compound  symmetry  method  E<sub>form</sub> [eV/atom]
Cs<sub>2</sub>Ce<sub>4</sub>Cu<sub>4</sub>S<sub>9</sub>  C2/m  r²SCAN  -1.63